First-principles data

Crystal & System & Theory & Remark & Result \\
\hline
methylated amorphous SiO$_2$ with 2.8 × 10¹⁴ Si-CH$_3$/cm² and 1.4 × 10¹⁴ OH/cm² (SiOCH model) & reaction toluidine → C7H8N* + H* (by N-H scission, opening one of the surface's Si-O bonds; toluidine = p-toluidine), cell footprint 1.45 nm², gas pressure set to 10 Pa & transition-state theory on r2SCAN+rVV10 & this method missed its lab check on sticking probabilities; one patch of a glass that a learned potential made; the product can fall back, so it assumes a further step that takes 1 s; the slab may have a lower form; with estimated vibrations & log10 of net reaction events per site per second at 150 °C, disregarding competing reactions -20.9; log10 of net reaction events per site per second at 250 °C, disregarding competing reactions -19.8; log10 of net reaction events per site per second at 350 °C, disregarding competing reactions -19.1; log10 of net reaction events per site per second at 450 °C, disregarding competing reactions -18.6 \\
pristine W(110) & reaction HfCl4 → HfCl3* + Cl* at a full inhibitor layer of ethanol (bound by EtOH → C2H5O* + ½ H2; 6.7 per nm²), cell footprint 1.48 nm², gas pressure set to 10 Pa & transition-state theory on optB88-vdW//r2SCAN+rVV10 & not checked against measurements; a product has no bond to the surface, and might desorb; from a constrained structure, not a true saddle; includes a rearrangement of the surface; the inhibitors move aside, over an unknown barrier; the top may be a constrained point on the way into the layer; with estimated vibrations & log10 of net reaction events per site per second at 150 °C, disregarding competing reactions -11.7; log10 of net reaction events per site per second at 250 °C, disregarding competing reactions -9.6; log10 of net reaction events per site per second at 350 °C, disregarding competing reactions -8.1 \\
pristine Ru(0001) & reaction [C5H6O2]H* + Hf(NMe2)4 → [C5H6O2]Hf(NMe2)3* + HNMe2 (Hf(NMe2)4 = tetrakis(dimethylamido)hafnium) at a full inhibitor layer of acetylacetone (enol) (bound by Hacac → C5H7O2* + ½ H2; 2.5 per nm²), cell footprint 1.57 nm², gas pressure set to 10 Pa & transition-state theory on r2SCAN+rVV10 & not checked against measurements; with estimated vibrations & log10 of net reaction events per site per second at 150 °C, disregarding competing reactions -3.6; log10 of net reaction events per site per second at 250 °C, disregarding competing reactions -4.2; log10 of net reaction events per site per second at 350 °C, disregarding competing reactions -4.6 \\
amorphous Si3N4 with 4.3 NH2 and 4.3 NH per nm² & reaction N-H* + Ru(PhEt)(Et-chd) → N-Ru(Et-chd)(PhEt·H)* (Ru(PhEt)(Et-chd) = (1-ethyl-1,4-cyclohexadiene)(ethylbenzene)ruthenium) at a full inhibitor layer of butanal (bound by butanal → C4H8O*; 0.9 per nm²), 1.16 nm² cell, gas at 10 Pa & transition-state theory on HSE06-D3(BJ)//r2SCAN+rVV10 & not checked against measurements; an unconfirmed saddle; its edge-sharing tetrahedra may be unusually reactive; one patch of a glass that a learned potential made; the product can fall back, so it assumes a further step that takes 1 s; the slab has a lower form; with estimated vibrations & log10 of net reaction events per site per second at 150 °C, disregarding competing reactions -17.2; log10 of net reaction events per site per second at 250 °C, disregarding competing reactions -16.9; log10 of net reaction events per site per second at 350 °C, disregarding competing reactions -16.7 \\